Formula & Space group & System & Method & Remark & Result \\
\hline
Hf2VGe2 & P4/mbm & - & PBEsol+DMFT & - & largest lasting moment of a d shell in the paramagnet 0.534 μB; largest instantaneous moment of a d shell 1.975 μB; mass enhancement of the quasiparticles 1.371 \\
CaMn$_2$NAs & Cmcm, #63 & neutral vacancy on the Ca sublattice (V$_{Ca}$), 30-atom cell & LDA & doubtful & net spin moment of the cell 0.343 μB; largest spin moment on one atom 3.491 μB \\
CsRbPdSe$_2$ & Imm2, #44 & (010) face, 15.2 Å film & TM & doubtful: it includes the strain energy of another functional's geometry & surface energy 0.44 J/m² \\
TaAu$_2$ & Cmmm, #65 & - & PET-OMat-S (machine-learned potential) & - & shear modulus (Hill average) 66.72 GPa; Young's modulus (Hill average) 178.4 GPa; Poisson's ratio (Hill average) 0.337; longitudinal speed of sound in a polycrystal 3.857 km/s; transverse speed of sound in a polycrystal 1.912 km/s; elastic Debye temperature 246.4 K \\
Mo2SSe2Te & Cm & sheet, 2 layers & HISS & - & calculated smallest direct gap 1.712 eV \\
cubic perovskite SrSiO$_3$ & - & K-for-Sr substitution (K$_{Sr}$), 1 in 8 & r²SCAN & - & lattice constant a 3.656 Å; mean distance from the doped site to its 12 nearest neighbours 2.611 Å; change in volume per atom -0.139 % \\
Ge2Bi3SbTe8 & Cm & - & SCAN+rVV10 & doubtful: it includes the strain energy of another functional's geometry & energy of formation -0.09 eV per atom \\
TiCoAl & I4mm, #107 & neutral vacancy on the Al sublattice (V$_{Al}$), 27-atom cell, from the pure elements & r²SCAN & - & defect formation energy 2.97 eV \\
Rb$_2$YScS$_4$ & P$\bar{3}$m1, #164 & (11$\bar{2}$0) face, 7.8 Å film & HISS & - & ionization potential 5.34 eV \\
Pt$_3$CuAl$_6$ & P3m1, #156 & neutral interstitial B (B$_{i}$), 40-atom cell & r²SCAN & - & largest shift of a host atom 0.421 Å \\
Sr$_2$NiTaO$_6$ & I4/m, #87 & La-for-Sr substitution (La$_{Sr}$), 1 in 8 & r²SCAN & - & substitution energy -2.82 eV \\
FeCo$_6$Ge & P$\bar{6}$m2, #187 & Ga-for-Co substitution (Ga$_{Co}$) (site 1 of 2), 1 in 18 & GGA-PBEsol & - & substitution energy -0.34 eV \\
CaZn$_2$Sb$_2$ & Amm2, #38 & - & r2SCAN+SOC & - & density of states within about 0.4 eV of the Fermi level 0.095 states/eV per atom \\
Pt$_2$Si & P31m, #157 & Co-for-Pt substitution (Co$_{Pt}$) (4-fold site), 1 in 18 & HSE & - & density of states within about 0.4 eV of the Fermi level 0.221 states/eV per atom \\
Pt$_3$AgCu$_8$ & Pmmm, #47 & Pd-for-Pt substitution (Pd$_{Pt}$) (next to 12 Cu), 1 in 12 & r²SCAN & - & lattice constant a 3.640 Å; lattice constant b 3.778 Å; lattice constant c 11.30 Å; mean distance from the doped site to its 12 nearest neighbours 2.611 Å; change in volume per atom -0.059 % \\
stannite Cu$_2$HgGeS$_4$ & I$\bar{4}$2m, #121 & Cd-for-Cu substitution (Cd$_{Cu}$), 1 in 8 & r²SCAN & - & substitution energy 0.39 eV \\